Calculated properties

| Formula | Space group | System | Functional | Remark | Result |
|---|---|---|---|---|---|
| Al/c-TaN(100) (single adatom, clean distorted surface) | - | - | transition-state theory on RPBE with rev-vdW-DF2's prefactor | the same calculation in r2SCAN+rVV10 missed its lab check on barriers; a soft, vacancy-free slab, unlike the real crystal | adatom hop rate per path along the easy diffusion direction at 25 °C 17 s⁻¹; adatom hop rate per path along the easy diffusion direction at 100 °C 3200 s⁻¹; adatom hop rate per path along the easy diffusion direction at 250 °C 1.3e+06 s⁻¹; adatom hop rate per path along the easy diffusion direction at 400 °C 3.5e+07 s⁻¹ |
| a free-standing (010) film of 10 cation layers cut from β (C2/m) Ga2O3 | - | indexed on a 12.2 × 3.0 × 5.8 Å cell, with 7 HF taken up on each face per 69 Å² cell | r²SCAN+rVV10 | not checked against measurements | surface stress σs parallel to the 5.81 Å side of the cell (+ tensile, − compressive) 0.61 N/m; surface stress f⊥ (perpendicular to the 5.81 Å cell edge, positive for tension) -1.45 N/m; magnitude of the surface stress fxy (x along the 5.81 Å cell edge) 0.02 N/m |
| single gas-phase pair of neutral Mg and Zn atoms | - | lowest electronic state found, classical scattering, repulsive part of the potential, vs. center-of-mass energy | scalar-relativistic ωB97M-V | not checked against measurements | MTCS at 100 eV 2.91 Å²; MTCS at 300 eV 1.71 Å²; MTCS at 1000 eV 0.822 Å²; MTCS at 3000 eV 0.377 Å² |
| gas-phase reaction SeCl2 → SeCl + Cl | - | - | CCSD(T)//PBE0-D3(BJ) | - | bond dissociation enthalpy at 298 K 234.4 kJ mol⁻¹ |
| amorphous InGaZnO4 cooled from the melt at 3 K/ps | - | O atom (bonded to 1 In, 1 Ga and 2 Zn at 1.83 to 2.12 Å), melt-quench model no. 1, without defects | HSE06 on r²SCAN geometries | such values missed their lab check; a learned potential made the glass | NQCC C_Q for ¹⁷O -3.05 MHz |
| α-alumina | R-3c, No. 167 | Fe in an interstitial position (Fe_i), charge -1, spin 1/2, about C1 symmetry, nucleus: O with 3 Al at 1.73 to 1.87 Å, 2.77 Å from the atom with the most spin | hybrid DFT (HSE06) | this charge is never the stable one | ¹⁷O principal hyperfine coupling constant (smallest in magnitude) 55.1 MHz; principal component of A(¹⁷O) with the second-largest magnitude 56.3 MHz; principal component of A(¹⁷O) with the largest absolute value 67.1 MHz; core-polarisation term of the isotropic ¹⁷O HFCC -2.81 MHz |
| P substituting for Ru at the coincidence interface of RuAl(110) with Ta-terminated WC-type TaN(0001) | - | substituting for Ru 1.5 Å from the interface plane, one solute atom per 1.51 nm², matched at 6:10 surface cells, rotated by 24.7°, TaN strained by 1.6% and -0.5% | DFT (r2SCAN) | not checked against measurements; an idealized interface, with no sites tried inside the TaN; the solute has traded sites with a host atom; the solute relaxes over 1 Å off that site | bulk-to-segregation-site energy difference for the solute, substitutional in bulk RuAl as reference (negative = exothermic segregation) -1.34 eV |
| unsupported 6-cation-layer (010) slab cleaved from ferroelectric o-Hf0.5Zr0.5O2 (Pca21) | - | polarized along c, alternating planes of hafnium and zirconium, 1 oxygen per 27 Å² of each face exchanged for 2 fluorine apiece | one-shot HSE06 on r²SCAN+rVV10 orbitals and geometries | not checked against measurements; the k-mesh can miss a band edge | electron affinity from the bulk CBM, averaged over both surfaces 3.88 eV |
| the gas-phase dissociative electron attachment e⁻ + Al(NH3) → Al⁻ + NH3 | - | - | ωB97M-V//ωB97X-D3(BJ) | not checked against measurements; a structure keeps a stray imaginary mode | thermodynamic energy threshold E_thr at 0 K 0.13 eV |
| CH3NCCH2 adsorbed on Al-terminated RuAl(100) | - | - | detailed balance with unit sticking on RPBE//rev-vdW-DF2 | the same calculation in rev-vdW-DF2 missed its lab check on binding energies | log10 of the thermal desorption rate constant k_des in s⁻¹ at 200 °C 2.4; log10 of the thermal desorption rate constant k_des in s⁻¹ at 300 °C 5.2; log10 of the thermal desorption rate constant k_des in s⁻¹ at 400 °C 7.2 |
| alpha-quartz silica | - | Zr substitutional on Si (Zr_Si), global-minimum configuration found for each charge state | DD-r²SCAN | not checked against measurements | V_rel (q = 0) 23.1 Å³; strain derivative of the formation energy in charge state 0 under tensile biaxial strain in the (001) plane -96 meV/%; strain sensitivity of the defect formation energy under [100] uniaxial tensile stress, signed minimum over orientations (q = 0) -73 meV/%; maximum ∂E_form/∂ε over orientations, uniaxial tension along [100] with lateral relaxation, charge state 0 22 meV/% |
| gas-phase dissociative ionization e⁻ + Ru(iPrCp)2 → Ru(iPrCp) + iPrCp⁺ (rearranged) + 2 e⁻ | - | - | ωB97M-V//ωB97X-D3(BJ) | not checked against measurements | thermodynamic energy threshold E_thr at 0 K 13.02 eV |